Calculated properties

Sn2TiSe6 [P-31m]
functional: PET-OMat-S (machine-learned potential)
remark: doubtful: it includes the strain energy of another functional's geometry
E_f: -0.5 eV per atom

monoclinic AgIr3Pt2 [Cm]
functional: SevenNet-0 (machine-learned potential)
E_f: 0.1 eV per atom